Simulation summary

Crystal & Space group & Case & Functional & Remark & Result \\
\hline
hexagonal lanthanum oxide & P$\bar{3}$m1 & complex of a N dopant on an O site and a Ge dopant on a La site, ground-state structure at each charge state q & HSE06 & the supercell may bias an open shell's anisotropy; not checked against measurements & change in defect formation energy at -1.5% volumetric strain under hydrostatic deformation, charge state +3, Fermi level at the VBM 73 meV; change in defect formation energy at +1.5% volumetric strain under hydrostatic deformation, charge state +3, Fermi level at the VBM -91 meV; formation energy at -2% (001) biaxial strain relative to the unstrained crystal, charge state +3, Fermi level at the valence band maximum -69 meV; formation energy at +2% (001) biaxial strain relative to the unstrained crystal, charge state +3, Fermi level at the valence band maximum 224 meV; change in defect formation energy at -1% strain under uniaxial stress along [100] for charge state +3, most favorable orientation, Fermi level at the VBM 28 meV; change in defect formation energy at +1% strain under uniaxial stress along [100] for charge state +3, most favorable orientation, Fermi level at the VBM -35 meV \\
polar orthorhombic hafnium oxide & Pca2$_{1}$ & complex of an Y dopant on a Hf site and an Y dopant on a Hf site, ground-state structure at each charge state q & HSE06 & the pair may not be bound; not checked against measurements & change in defect formation energy at -1.5% volumetric strain under hydrostatic deformation, charge state -2, Fermi level at the VBM 320 meV; change in defect formation energy at +1.5% volumetric strain under hydrostatic deformation, charge state -2, Fermi level at the VBM -301 meV; formation energy at -2% (001) biaxial strain relative to the unstrained crystal, charge state -2, Fermi level at the valence band maximum 510 meV; formation energy at +2% (001) biaxial strain relative to the unstrained crystal, charge state -2, Fermi level at the valence band maximum -490 meV; ΔE^f (q = -2, E$_{F}$ = E$_{v}$, σ ∥ [100], ε = -1%) 35 meV; ΔE^f (q = -2, E$_{F}$ = E$_{v}$, σ ∥ [100], ε = +1%) -30 meV \\
4H-SiC & P63mc & Mg on Si's site next to interstitial F, in its lowest form at each charge & HSE06 & not checked against measurements & change in defect formation energy at -1.5% volumetric strain under hydrostatic deformation, charge state -1, Fermi level at the VBM 351 meV; change in defect formation energy at +1.5% volumetric strain under hydrostatic deformation, charge state -1, Fermi level at the VBM -346 meV; formation energy at +2% (001) biaxial strain relative to the unstrained crystal, charge state -1, Fermi level at the valence band maximum -750 meV; change in defect formation energy at -1% strain under uniaxial stress along [100] for charge state -1, most favorable orientation, Fermi level at the VBM 55 meV; change in defect formation energy at +1% strain under uniaxial stress along [100] for charge state -1, most favorable orientation, Fermi level at the VBM -172 meV \\
α-Al2O3 & R-3c & C on Al's site next to Zn on Al's site, in its lowest form at each charge & HSE06 & the supercell may bias an open shell's anisotropy; not checked against measurements & change in defect formation energy at -1.5% volumetric strain under hydrostatic deformation, charge state -1, Fermi level at the VBM 119 meV; change in defect formation energy at +1.5% volumetric strain under hydrostatic deformation, charge state -1, Fermi level at the VBM -127 meV; formation energy at -2% (001) biaxial strain relative to the unstrained crystal, charge state -1, Fermi level at the valence band maximum -74 meV; formation energy at +2% (001) biaxial strain relative to the unstrained crystal, charge state -1, Fermi level at the valence band maximum -226 meV; change in defect formation energy at -1% strain under uniaxial stress along [100] for charge state -1, most favorable orientation, Fermi level at the VBM -25 meV; change in defect formation energy at +1% strain under uniaxial stress along [100] for charge state -1, most favorable orientation, Fermi level at the VBM -45 meV \\
zinc-blende gallium arsenide & F$\bar{4}$3m & complex of the H interstitial and a Si dopant on a Ga site, ground-state structure at each charge state q & HSE06 & the pair may not be bound & change in defect formation energy at -1.5% volumetric strain under hydrostatic deformation, charge state +2, Fermi level at the VBM 82 meV; change in defect formation energy at +1.5% volumetric strain under hydrostatic deformation, charge state +2, Fermi level at the VBM -78 meV; change in defect formation energy at -2% biaxial strain in the (001) plane, most favorable orientation, charge state +2, Fermi level at the VBM 258 meV; change in defect formation energy at +2% biaxial strain in the (001) plane, most favorable orientation, charge state +2, Fermi level at the VBM 119 meV; change in defect formation energy at -1% strain under uniaxial stress along [110] for charge state +2, most favorable orientation, Fermi level at the VBM 135 meV; change in defect formation energy at +1% strain under uniaxial stress along [110] for charge state +2, most favorable orientation, Fermi level at the VBM 9 meV \\
tetragonal HfSiO$_{4}$ (hafnium silicate) & I4$_{1}$/amd & complex of an Y dopant on a Hf site and a La dopant on a Hf site, ground-state structure at each charge state q & HSE06 & the supercell may bias an open shell's anisotropy; not checked against measurements & change in defect formation energy at -1.5% volumetric strain under hydrostatic deformation, charge state -1, Fermi level at the VBM 578 meV; change in defect formation energy at +1.5% volumetric strain under hydrostatic deformation, charge state -1, Fermi level at the VBM -574 meV; formation energy at -2% (001) biaxial strain relative to the unstrained crystal, charge state -1, Fermi level at the valence band maximum 985 meV; change in defect formation energy at -1% strain under uniaxial stress along [100] for charge state -1, most favorable orientation, Fermi level at the VBM 208 meV; change in defect formation energy at +1% strain under uniaxial stress along [100] for charge state -1, most favorable orientation, Fermi level at the VBM -233 meV \\
C & Fd-3m & N on C's site next to Sn on C's site, in its lowest form at each charge & HSE06 & - & change in defect formation energy at -1.5% volumetric strain under hydrostatic deformation, charge state -1, Fermi level at the VBM 811 meV; change in defect formation energy at +1.5% volumetric strain under hydrostatic deformation, charge state -1, Fermi level at the VBM -794 meV; change in defect formation energy at -2% biaxial strain in the (001) plane, most favorable orientation, charge state -1, Fermi level at the VBM 1131 meV; change in defect formation energy at +2% biaxial strain in the (001) plane, most favorable orientation, charge state -1, Fermi level at the VBM -2412 meV; change in defect formation energy at -1% strain under uniaxial stress along [110] for charge state -1, most favorable orientation, Fermi level at the VBM 178 meV; change in defect formation energy at +1% strain under uniaxial stress along [110] for charge state -1, most favorable orientation, Fermi level at the VBM -714 meV \\
zinc-blende indium phosphide & - & Fe dopant on an In site, ground-state structure at each charge state q & HSE06 & a doubtful electronic state & change in defect formation energy at -1.5% volumetric strain under hydrostatic deformation, charge state -1, Fermi level at the VBM -70 meV; change in defect formation energy at +1.5% volumetric strain under hydrostatic deformation, charge state -1, Fermi level at the VBM 65 meV; formation energy at -2% (001) biaxial strain relative to the unstrained crystal, charge state -1, Fermi level at the valence band maximum -185 meV; formation energy at +2% (001) biaxial strain relative to the unstrained crystal, charge state -1, Fermi level at the valence band maximum -60 meV; ΔE^f (q = -1, E$_{F}$ = E$_{v}$, σ ∥ [110], ε = -1%) -71 meV; ΔE^f (q = -1, E$_{F}$ = E$_{v}$, σ ∥ [110], ε = +1%) -14 meV \\
rutile SnO2 & P42/mnm & Ta on Sn's site next to Zn on Sn's site, in its lowest form at each charge & HSE06 & the supercell may bias an open shell's anisotropy; not checked against measurements & change in defect formation energy at -1.5% volumetric strain under hydrostatic deformation, charge state +1, Fermi level at the VBM 16 meV; change in defect formation energy at +1.5% volumetric strain under hydrostatic deformation, charge state +1, Fermi level at the VBM -26 meV; formation energy at -2% (001) biaxial strain relative to the unstrained crystal, charge state +1, Fermi level at the valence band maximum 28 meV; formation energy at +2% (001) biaxial strain relative to the unstrained crystal, charge state +1, Fermi level at the valence band maximum -74 meV; change in defect formation energy at -1% strain under uniaxial stress along [100] for charge state +1, most favorable orientation, Fermi level at the VBM -4 meV; change in defect formation energy at +1% strain under uniaxial stress along [100] for charge state +1, most favorable orientation, Fermi level at the VBM -14 meV \\